First-principles data

Formula & Space group & System & Theory & Remark & Result \\
\hline
amorphous Ga-Zn oxide (Ga:Zn = 5:1) & - & O atom (bonded to 2 Ga and 2 Zn at 1.88 to 2.08 Å), defect-free, quenched sample 8 & LAK on r2SCAN geometries & such values missed their lab check; a learned potential made the glass & ¹⁷O quadrupole coupling C_Q (eQV_zz/h) -2.92 MHz \\
initially bare Rh(111), after adsorbing 12.1 N per nm² & - & 0.75 nm² cell & r2SCAN+rVV10 & a rebuilt layer, which a real surface needn't reach; r2SCAN+rVV10's magnetism here may be an artefact & average Bader charge on added N atoms coordinated to 3 Rh -0.70 e; mean N-Rh bond distance for added N coordinated to 3 Rh 1.897 angstrom \\
clean Cu(111) & - & Cl atom (bonded to 3 Cu of the surface; one of 3 alike) of reacted BiCl3 (split into Bi (on Cu) and 3 × Cl (on Cu)), surface concentration Γ = 1.14 nm⁻² & RPBE ΔSCF on r2SCAN+rVV10 geometries & its lab check passed, but had no case like this; other products may be lower & Cl 2p3/2 core-level binding energy (CLBE, Fermi-level reference, aligned to one measured peak) 198.39 eV \\
rocksalt-structured Al₀.₆₇Sc₀.₃₃N with 8.33% of its cation sites taken by Zn and 8.33% by Hf & - & unstressed, disorder represented by a single Al₂₄Sc₁₆Hf₄Zn₄N₄₈ quasirandom cell & DFT-PBEsol & not checked against measurements & unit-cell dimension a 4.280 angstrom \\
OH-terminated α-cristobalite SiO₂(101), 4.9 single SiOH/nm² & - & reaction O-ZnMe* + H → O-Zn(CH2)* + H2 (hydrogen abstraction by a radical; following O-H* + ZnMe2 → O-ZnMe* + CH4; the grafted Zn is bonded to one O of the surface), slab model with a 1.63 nm² lateral cell & r2SCAN+rVV10 & - & ZPE shift of the forward reaction barrier, from the adsorbed state -0.07 eV; ZPE contribution to the saddle-point energy relative to the separated reactants -0.04 eV; ΔZPE_ads before reaction 0.03 eV; difference in zero-point energy between the separated products and the separated reactants (products minus reactants) -0.10 eV \\
β-Si₃N₄(0001) slab terminated by 6.0 OH and 6.0 NH per square nanometer of surface & - & surface O atom (bonded to Si, and to Ta of the adsorbate; accepting an H bond from N; level with the adsorbate-free surface's top heavy atom) beside intact adsorbed TaCl5, surface concentration Γ = 0.67 nm⁻² & r2SCAN+rVV10 & the surface is metastable, as it has a lower form; a bond of the surface opens & bond distance R(O–Si) 1.63 angstrom; substrate–adsorbate bond distance d(O–Ta) 2.00 angstrom; H-to-acceptor distance in the hydrogen bond received from nitrogen 1.79 angstrom \\
interstitial Sc in a-SiN:H with 20 at.% H & - & q = +1, average of the lowest-energy sites of the cells & DFT (r2SCAN) & this method missed its lab check; the glass is a bond-switching model; the guest binds to a flaw of the glass in some cells & minimum interatomic distance to Sc 2.03 angstrom \\
V₂N & P3̄1m, no. 162 & Oᵢ center, most favorable position, O surrounded by 6 V and 2 N atoms, with respect to O in gaseous O₂ & DFT (r2SCAN) & not checked against measurements & dissolution energy neglecting zero-point vibrations -2.38 eV; E_sol (with ZPE) -2.34 eV \\